First-principles data

InMe3 adsorbed on hydroxylated hexagonal La2O3(0001), with 10.0 OH per nm² (molecular adsorbate, areal density 0.83 nm⁻²) was studied in r²SCAN+rVV10 (remark: not checked against measurements; one of several forms of this termination; the surface is metastable, as it has a lower form; a bond of the surface opens), where its adsorption energy (negative if bound) equals -1.61 eV.